Calculated properties

## ZrPd6In (P4/mmm)
r2SCAN+SOC results
density of states within about 0.2 eV of the Fermi energy: 0.289 states/eV per atom

## MgTi4AlC2 (P-6m2, hexagonal)
hybrid DFT (HSE06) results
density of states within about 0.2 eV of the Fermi energy: 0.361 states/eV per atom

## LaCoH6 (R-3m), -1.5% biaxial strain in the (0001) plane
DFT (r2SCAN) results
total energy per atom referenced to zero strain: 2.155 meV per atom
mean in-plane stress σ_∥ (positive = tensile): -2.796 GPa

## CdZn3S3Te (P3m1, trigonal)
DFT (r2SCAN) results
frequency of the lowest Γ-point optical mode (negative values denote imaginary frequencies): 27.24 cm^-1
κ_l,avg (300 K): 3.125 W/mK
phonon thermal conductivity κ_ph in the plane normal to c at 300 K: 3.781 W/mK
lattice thermal conductivity parallel to c (300 K): 1.814 W/mK
average lattice thermal conductivity of the isotopically pure crystal at 300 K: 3.189 W/mK